DFT results

Calculations on monoclinic V2Te3Se (Pm) with r²SCAN+rVV10 (remark: metallic, and in good metals electrons carry most of the heat) yield a bulk/shear modulus ratio of 1.78, a longitudinal acoustic velocity of 3.23 km/s, a shear wave velocity of 1.83 km/s, an average sound velocity of 2.04 km/s, a Debye temp. of 209 K and a minimum lattice contribution to the thermal conductivity of 0.46 W/m·K. Calculations on trigonal Ba3Al2PuO8 (P-3m1) with r²SCAN+U yield an electric field gradient Vzz at Al of -2.89 ×10²¹ V/m², an EFG asymmetry parameter η at the Al site of 0.00, an Al quadrupolar coupling constant CQ (absolute value) of 10.3 MHz and a highest Al NQR frequency of 3.08 MHz. Calculations on InBr2Cl (C2) with DFT-HSE06 yield a calculated minimum direct band gap of 4.04 eV and a calculated SOC-corrected band gap of 3.82 eV. Calculations on tetragonal V4NiPt5 (P4/mmm) with DFT-r2SCAN yield an orbital-resolved DOS at EF for V 3d (eV⁻¹ per V atom) of 1.03, an orbital-resolved DOS at EF for Ni 3d (eV⁻¹ per Ni atom) of 1.36 and an orbital-resolved DOS at EF for Pt 5d (eV⁻¹ per Pt atom) of 0.28. Calculations on antimony-121 Mössbauer spectra of rhombohedral Cs3K2CuSb2 (R-3m) with r²SCAN+rVV10 yield a δ(Sb) relative to InSb of 1.25 mm/s, a Sb Mössbauer quadrupole coupling constant e²qQ of -0.72 mm/s, an electric field gradient Vzz at Sb of 1.63 ×10²¹ V/m² and an EFG asymmetry parameter η at the Sb site of 0.00. With r²SCAN+rVV10, we obtain for tetragonal Tl2HfI5Cl (I4mm) a mean Bader charge on thallium atoms of 0.71 e, a mean Bader charge on hafnium atoms of 2.16 e, a mean Bader charge on iodine atoms of -0.58 e and a mean Bader charge on chlorine atoms of -0.69 e. With DFT-r2SCAN, we obtain for CaScCu2Ga2 (P-3m1) an imaginary dielectric function ε2 (interband only) at 3 eV of 11 and an imaginary dielectric function ε2 (interband only) at 5 eV of 7.5. With DFT-r2SCAN, we obtain for tetragonal VSb2 (I4/mcm) a logarithmic volume derivative of the magnetic moment of 2.10 and a hydrostatic bulk modulus of 69.4 GPa.